First-principles data

[RPBE] monoclinic TiTa5Ru6 (P2/m, no. 10): calculated VBM–CBM gap = 0.0 eV
[PBE] cubic RuRhAl2 (Fm-3m, no. 225): elastic stiffness coefficient c44 = 116.0 GPa, isotropic Poisson ratio (VRH) = 0.256, speed of sound (longitudinal, polycrystalline) = 6.724 km s⁻¹, isotropic aggregate VS = 3.850 km s⁻¹, Debye temperature (elastic) = 535.2 K
[HSE06] orthorhombic Hf11VO24 (Pmm2, no. 25): total magnetic moment per atom = 0.0 μB/atom
[WC] β-Sn3N4 (P63/m) (remark: doubtful: the gap is so narrow that the bands may be crossed or inverted): calculated VBM–CBM gap = 0.1 eV; vs measured: Sn3N4 (γ, spinel, Fd-3m): band gap 1.55 eV
[LDA] trigonal In2GaSb3 (P3m1, no. 156) (remark: doubtful): density of electronic states g(E) within roughly 0.2 eV on either side of the Fermi level = 0.028 states/eV per atom
[PBEsol] tetragonal ZrNbN2 (P4/mmm, no. 123), ε_biax = +0.5% in the (001) plane: lattice parameter along the a axis = 3.172 angstrom, lattice parameter c = 4.453 angstrom, D_calc = 7.861 g/cm³, mean nearest-neighbour (NN) spacing = 2.226 angstrom, shortest bond length from Zr to its first coordination sphere = 2.226 angstrom, d_max from Zr to its first coordination shell = 2.243 angstrom
[HSE03] Ga2SeS, sheet, +1% biaxial strain in its plane (remark: doubtful): IP = 6.6 eV
[rSCAN] InAlSb2 (P3m1): heat of formation = -0.2 eV per atom